[r2SCAN+SOC] Zn4Cu (I4/mmm, No. 139): calculated band gap = 0.00 eV
[GW (G0W0 from HSE06)] ordered Bi2Se0.5Te2.5 (C2/m, No. 12): calculated band gap = 0.69 eV
[PBEsol] Mo4IrPt3 (Amm2, No. 38): calculated band gap = 0.00 eV
[HSE12s+SOC] MgPb2Sn3Te6 (C2/m, No. 12): calculated band gap = 0.41 eV
[r2SCAN+rVV10] YPdP (P63/mmc, No. 194), +1% biaxial strain parallel to (0001): calculated band gap = 0.00 eV
[HSE06] LaCuS2 (P3m1, No. 156), [0001]–[1-100] shear strain: +1.5%: calculated band gap = 2.67 eV
[SCAN] MgLi2SiSe4 (I-42m, No. 121): calculated band gap = 2.87 eV
[GW (G0W0 from PBEsol)] Zn3STe2 (P63mc, No. 186): calculated band gap = 1.19 eV